Calculated properties

Q: What does PW6B95-D3(BJ)//ωB97X-D3(BJ) give for the protonolysis reaction SiH2I2(g) + N2H4(g) → SiHI2NHNH2(g) + H2(g)?
A: The reaction enthalpy at 298 K is -59.5 kJ/mol.

Q: What does DFT (r2SCAN) give for Ge:As (Fd-3m, [As] = 3.4×10²⁰ cm⁻³, 0.781% of Ge sites) (regularly spaced neutral dopants, constrained to the pristine r2SCAN cell, no SO coupling, CBM assigned to the L point) (remark: not checked against measurements)?
A: The shift on doping of the lowest level into which the conduction band edge splits is -0.255 eV, the spectral weight of the lowest level into which the conduction band edge splits is 11 %, the shift on doping of the second-lowest level into which the conduction band edge splits is -0.026 eV and the spectral weight of the second-lowest level into which the conduction band edge splits is 85 %.

Task: estimate the r2SCAN on r2SCAN+rVV10 geometries result for a C atom (in C4H12NSi; bonded to 2 H, N and C; one of 2 alike) of the adsorbed product of the step O-H* + SiH2(NEt2)2 → O-SiH2(NEt2)* + HNEt2 on α-cristobalite SiO2(101) surface with 4.9 single silanol groups per nm² (adsorption density 0.61 nm⁻²) (remark: the product may have lower forms).
Answer: Bader charge of C (ground state) 0.43 e, Bader charge of C (with the core hole, counting its charge) -0.75 e, adsorbate's gain of Bader electrons with the core hole (which overstates the charge transfer) 0.08 and range of the initial-state C 1s shifts over the like atoms (highest less lowest) 0.24 eV

Task: estimate the PBE0-D3(BJ)/SMD//B3LYP-D4 result for the aqueous cleavage of the Si-O bond of Si(OSiH3)(OH)F-OSiH3 (a cluster model of SiO2) by water (helped by H3PO4) (3 further explicit waters, etchant at 1 mol/L, associative path) (remark: this method missed its lab check; in ωB97M-V/SMD it lies below a neighboring minimum, so is no barrier from that side).
Answer: Gibbs energy of the third transition state relative to the separated reactants (H transfer, 25 °C) 48.9 kJ/mol and Gibbs energy of the fourth transition state relative to the separated reactants (Si-O breaks, 25 °C) 54.3 kJ/mol

Task: estimate the transition-state theory on optB88-vdW//r2SCAN+rVV10 result for the reaction [C2H3O2]* + Mo(PhEt)2 → [C2H3O2]Mo(PhEt)* + PhEt (Mo(PhEt)2 = bis(ethylbenzene)molybdenum) at a full inhibitor layer of acetic acid (bound by AcOH + NH2* → C2H3O2* + NH3; 4.3 per nm²) on amorphous Si3N4, surface groups: 4.3 NH2/nm² + 4.3 NH/nm² (1.16 nm² supercell, gas pressure 10 Pa) (remark: not checked against measurements; crowded by its periodic images; from a constrained structure, not a true saddle; its edge-sharing tetrahedra may be unusually reactive; one patch of a glass that a learned potential made; the slab has a lower form; the top may be a constrained point on the way into the layer; with estimated vibrations).
Answer: Arrhenius activation energy of the reaction from the adsorbed state (250 °C) 2.38 eV and log10 of the rate constant of the reaction from the adsorbed state in s⁻¹ (250 °C) -11.4

Task: estimate the DFT (r2SCAN) result for a Zn atom (bonded to 4 O; 2.43 Å from the defect) at interstitial H (charge +1; as a hydroxyl; nearest metals Zn at 2.4 Å, In at 2.6 Å, In at 2.7 Å, In at 2.8 Å and In at 2.8 Å) in InGaZnO4 (amorphous, quench rate = 3 K/ps) (remark: not checked against measurements; a learned potential made the glass; without the cell's charged background, about 0.2 eV higher per unit of positive charge; with the core hole its sign may differ).
Answer: initial-state Zn 1s binding-energy shift (relative to its element's mean in the defect-free film) 0.03 eV and initial-state Zn 1s binding-energy shift (relative to the same atom without the defect) 0.15 eV

Q: What does LAK + Landauer transport give for Cl at the Σ5 (210)[001] symmetric tilt grain boundary in fcc Ir (taking the place of iridium atoms, 6.05 solute atoms per square nanometre) (remark: the same calculation in r2SCAN missed its lab check on pure metals' clean boundaries)?
A: The specific resistance added to the clean boundary's is 0.359 fΩ m², the specific resistance is 0.846 fΩ m², the mean electron reflection probability is 63.1 % and the Landauer conductance per area is 0.7458 ×10¹⁵ S/m².

Q: What does r2SCAN ΔSCF give for N on O's site in rutile GeO2 (P42/mnm) (charge -1, atom: Ge with 1 N at 1.82 Å and 5 O at 1.90 to 1.94 Å, 1.8 Å from the defect) (remark: such values missed their lab check)?
A: The core-level Ge 2p binding-energy shift (relative to the perfect crystal) is -0.92 eV, the initial-state part of the Ge 2p shift (relative to the perfect crystal) is -0.83 eV and the final-state (screening) part of the Ge 2p shift (relative to the perfect crystal) is -0.09 eV.

Task: estimate the r2SCAN-D4//ωB97X-D3(BJ) result for the gas-phase dissociative ionization e⁻ + InMe(dmae) → InMe + dmae⁺ (rearranged) + 2 e⁻ (dmae: 2-dimethylaminoethoxo) (remark: not checked against measurements).
Answer: thermochemical threshold energy at 0 K 7.48 eV

Q: What does r2SCAN ΔSCF on r2SCAN+rVV10 geometries give for a Ta atom (bonded to 4 N) of gaseous (tert-butylimido)tris(dimethylamido)tantalum (Ta(NtBu)(NMe2)3) (free gas-phase molecule) (remark: its lab check passed, but lacked some of these elements; less sure for a transition metal in a compound)?
A: The core-level Ta 4f7/2 binding-energy shift (relative to Ta bonded to 5 Cl in gaseous TaCl5) is -4.83 eV, the initial-state part of the Ta 4f7/2 shift (relative to Ta bonded to 5 Cl in gaseous TaCl5) is -4.66 eV and the final-state (screening) part of the Ta 4f7/2 shift (relative to Ta bonded to 5 Cl in gaseous TaCl5) is -0.17 eV.

Q: What does r2SCAN-D4/SMD//B3LYP-D4 give for Si-O scission by HF(aq) in Si(OH)3-OSn(OH)3 (Sn silicate cluster) (explicit solvation by 3 further H2O, 1 mol dm⁻³ etchant, by an associative mechanism) (remark: this method missed its lab check; the metal has fewer neighbors than in many solids, so may react far more easily than its film; the metal may hold too few waters; forms with a further bridge, which can be much lower, were left out)?
A: The Gibbs energy barrier at 25 °C (largest rise from the reactants or any minimum reached first) is 62.2 kJ/mol and the log10 of the Eyring rate per bond in s⁻¹ (25 °C, 1 mol/L of etchant) is 1.9.

Q: What does ωB97M-V/SMD//B3LYP-D4 give for the aqueous cleavage of the Sb-O bond of Sb(OH)2-OSb(OH)2 (a cluster model of the native oxide of a III-V compound of Sb) by F⁻ (explicit solvation by 3 further H2O, 1 mol dm⁻³ etchant, by an associative mechanism) (remark: this method missed its lab check)?
A: The Gibbs energy barrier at 25 °C (largest rise from the reactants or any minimum reached first) is 66.0 kJ/mol, the log10 of the Eyring rate per bond in s⁻¹ (25 °C, 1 mol/L of etchant) is 1.2 and the log10 of the second-order Eyring rate constant per bond in L mol⁻¹ s⁻¹ (25 °C, dilute limit) is 1.2.

Task: estimate the ωB97X-V result for the product complex for the gas-phase ligand-exchange reaction MoOF4 + AlI3 → MoOF3I + AlFI2 (calculated as a singlet).
Answer: Mo-F distance (bond that the reaction breaks) 2.26 Å, Mo-F Mayer bond order (bond that the reaction breaks) 0.29, Al-I distance (bond that the reaction breaks) 5.06 Å, Al-I Mayer bond order (bond that the reaction breaks) 0.00, Mo-I distance (bond that the reaction forms) 2.57 Å and Mo-I Mayer bond order (bond that the reaction forms) 1.35

Q: What does PW6B95-D3(BJ)//ωB97X-D3(BJ) give for the gas-phase protolysis Pt(MeCp)(CH3)3 + HI → Pt(CH3)3I + MeCpH (MeCpH: 1-methylcyclopentadiene) (remark: the same calculation in ωB97M-V missed its lab check on transition metals' reaction enthalpies)?
A: The reaction enthalpy at 298 K is 12.1 kJ/mol.

Q: What does RPBE//rev-vdW-DF2 give for the reaction SiHCl3* → SiHCl2* + Cl* on Si-terminated PtSi(011) (axes b < a < c) (remark: not checked against measurements)?
A: The reaction energy (each species adsorbed separately) is -1.29 eV.

Q: What does rev-vdW-DF2 give for the sublimation Ga3(NMe2)3H6(s) → Ga3(NMe2)3H6(g) (molecular crystal, space group P21/c, Z = 4 in the primitive cell) (remark: this method missed its lab check on differences between like compounds; probably too high, as the crystal has no thermal expansion or disorder)?
A: The sublimation entropy at 298 K and 1 bar is 185 J/(mol K).

Q: What does PBEsol ΔSCF on r2SCAN+rVV10 geometries give for a C atom (bonded to 3 H and C; one of 2 alike) of intact adsorbed acetylacetone (enol) on bare m-ZrO2(-111) surface (adsorption density 0.75 nm⁻²) (remark: its lab check passed, but had no case like this; at best metastable, as a reacted form is lower)?
A: The core-level C 1s binding energy (from the vacuum level of the adsorbate-free surface, calibrated to one measured line) is 289.83 eV.

Q: What does ωB97M-V//ωB97X-D3(BJ) give for the gas-phase dissociative ionization e⁻ + TeS2 → TeS⁺ + S + 2 e⁻ (remark: not checked against measurements)?
A: The thermochemical threshold energy at 0 K is 11.11 eV.

Q: What does ωB97M-V//ωB97X-D3(BJ) give for IrCl(CO)2 + H2 → IrH2Cl(CO)2 (gas phase, oxidative addition)?
A: The Eckart tunneling factor at the highest transition state (100 °C) is 1, the Eckart tunneling factor at the highest transition state (200 °C) is 1, the Eckart tunneling factor at the highest transition state (300 °C) is 1 and the Eckart tunneling factor at the highest transition state (400 °C) is 1.

Q: What does r2SCAN+rVV10 give for lone tantalum atom on a free-standing one-layer 1T-TiS2 membrane with one missing S atom in the top face (as adsorbed, incident from above) (remark: the atom pulls one of the sheet's from its place)?
A: The Bader charge of Ta is 1.25 e, the Hirshfeld moment of Ta is 0.00 μB, the net spin moment is 1 μB, the shortest Ta-S distance is 2.27 Å and the shortest Ta-Ti distance is 2.80 Å.

Q: What does PBE0-D3(BJ)//ωB97X-D3(BJ) give for gaseous CoF4⁺ (septet, cation of: cobalt tetrafluoride) (remark: the quintet is spin-contaminated, so the true gap may differ much; a ground state's spin is unsure)?
A: The electronic energy of the quintet relative to the septet is 0.11 eV.

Task: estimate the PBEsol on r2SCAN geometries result for an extra Na atom in hydrogenated amorphous silicon carbonitride (SiCN:H) with 21% H (charge +1, Fermi level at mid-gap, mean over cells' lowest sites) (remark: not checked against measurements; the glass is a bond-switching model; the guest binds to a flaw of the glass in some cells; the glass settled further in some cells).
Answer: solution energy (against bulk Na) -0.64 eV and solution energy (against a free Na atom) -1.79 eV

Task: estimate the a collision-limit estimate on r2SCAN-D4//PBE0-D3(BJ) result for the gas-phase reaction SiMe3Et → SiMe3 + Et (remark: not checked against measurements).
Answer: log10 of an upper bound on the high-pressure rate constant in s⁻¹ (200 °C) -17.1, log10 of an upper bound on the high-pressure rate constant in s⁻¹ (300 °C) -10.7 and log10 of an upper bound on the high-pressure rate constant in s⁻¹ (400 °C) -6.2

Task: estimate the ωB97M-V//ωB97X-D3(BJ) result for gaseous RhF (name: rhodium monofluoride) (remark: a ground state's spin is unsure).
Answer: change in the anion's energy on relaxing from the neutral's geometry -0.09 eV